Computed values

PBE gives a substitutional Sn impurity at the Al site in rhombohedral AgAlTe2 (silver aluminum telluride) (R3m) (1 in 7) a substitution energy E_sub of 0.14 eV. PBE gives a (11-20)-oriented surface of rhombohedral Sn2CGe (R3m) (7.8 Å film) (remark: doubtful: it includes the strain energy of another functional's geometry) an E_surf of 0.48 J/m2. PET-MAD-S 1.6 (machine-learned potential) predicts that rhombohedral Al4Cd2Se7S (R3m) has an isotropic aggregate VS of 2.434 km s⁻¹ and a Debye temperature ΘD from the average sound velocity of 288.1 K. PBEsol predicts that a substitutional Sb impurity at the S site in rhombohedral Be3CdSSe3 (R3m) (1 in 4) (remark: doubtful) has a total spin magnetic moment of the cell of 0.490 Bohr magnetons and a largest on-site spin moment of 0.068 Bohr magnetons.